Simulation summary

compound; symmetry; method; density [g/cm³]; mean distance to the nearest neighbour [Å]; lattice constant a [Å]; mean distance from the Mo site to its 12 nearest neighbours [Å]
Ir7Mo; Fm-3m; r²SCAN; 20.91; 2.725; 7.707; 2.725